Computed values

SiC (F-43m), coherent twin boundary on (111), a rotation twin, under 3% compressive strain along the plane's normal, counting the work against that constant stress
functional: HSE06 on r2SCAN geometries
electron potential-energy step across the fault, towards the cation face: 0.177 eV